Calculated properties

compound	system	functional	nearest-neighbour Sc–F distance, charge state -3 [Å]	Sc dopant offset from the lattice site at q = -3 [Å]
cubic CaF2	Sc_Ca center	DD-RSH-CAM	2.09	0.21